formula & space group & method & remark & energy of formation [eV per atom] & measured \\
\hline
VRh & P4/mmm, no. 123 & SCAN & doubtful: it includes the strain energy of another functional's geometry & -0.46 & - \\
CaCoNiSn$_{2}$ & I$\bar{4}$m2, no. 119 & DFT (LDA) & - & -0.32 & - \\
ordered Mg$_{0.5}$Zn$_{0.5}$Pd & Pm$\bar{3}$m, no. 221 & MS0 & doubtful: it includes the strain energy of another functional's geometry & -0.68 & - \\
PtSeO$_{4}$ & Cmcm, no. 63 & DFT (LDA) & - & -0.85 & - \\
1T-platinum disulphide & - & r2SCAN+D3(BJ) & - & -0.51 & formation enthalpy -108.8 kJ/mol, or -0.3759 eV/atom \\
Pd6Ag2B & Fm-3m & MACE-MPA-0 (machine-learned potential) & - & -0.19 & - \\
NbSn$_{3}$Se$_{8}$ & P3m1, no. 156 & DFT-HSE06 & doubtful: it includes the strain energy of another functional's geometry & -0.48 & - \\
BaSi$_{7}$P$_{10}$ & P1, no. 1 & DFT-PBEsol & - & -0.31 & - \\